Simulation summary

Zn₆HgCdS₈ (P3m1, no. 156); Stillinger-Weber (force field); cell volume per atom 21 A^3/atom
Hg2Cr2OF6 (I41/amd); PBE+U; largest atomic spin magnetic moment 3.320 Bohr magnetons
Nb₇HfN₈ (P2/m, no. 10); DFT (PBEsol); cell volume per atom 11 A^3/atom
CrKSe₂ (R-3m, no. 166); DFT (PBE); largest atomic spin magnetic moment 2.849 Bohr magnetons